DFT results

According to HISS, an O vacancy with added F near the interface of amorphous Al2O3 on amorphous SiO2 (2.6 Å into the amorphous Al2O3 from interface 1) (remark: one site in one model; includes a wider rearrangement of the stack; the same calculation in HSE06 missed its lab check) has a transition level above valence band of amorphous Al2O3 (+1/-1) of 5.47 eV.